Q: What does transition-state theory on optB88-vdW//r2SCAN+rVV10 give for Hf(NO3)4 adsorbed on a full inhibitor layer of (dimethylamino)trimethylsilane (bound by SiMe3(NMe2) + H* → SiC3H9* + C2H7N; 2.8 per nm²) on amorphous SiO₂ surface with an OH density of 4.1 nm⁻² (surface cell area 1.45 nm²) (remark: not checked against measurements; one patch of a glass that a learned potential made; the slab has a lower form; with estimated vibrations)?
A: The E_a(molecular desorption, 250 °C) in the Arrhenius rate law is 0.81 eV, the log10(k_des/s⁻¹) for molecular desorption at 150 °C is 7.9, the log10(k_des/s⁻¹) for molecular desorption at 250 °C is 9.8 and the log10(k_des/s⁻¹) for molecular desorption at 350 °C is 11.1.